At the PBEsol level, PtAlGe (F-43m) shows an elastic constant C44 of 39.67 GPa, a Poisson's ratio (Hill) of 0.391, a longitudinal sound velocity v_l (polycrystalline) of 4.361 km/s, an aggregate shear-wave velocity V_S of 1.846 km/s and a θ_D from the mean sound velocity of 240.3 K.
At the PET-OMAD-S (machine-learned potential) level, tetragonal Mo5Ti3 (P-4m2) shows an elastic constant C44 of 43.25 GPa, a Poisson's ratio (Hill) of 0.375, a longitudinal sound velocity v_l (polycrystalline) of 5.584 km/s, an aggregate shear-wave velocity V_S of 2.500 km/s and a θ_D from the mean sound velocity of 338.3 K.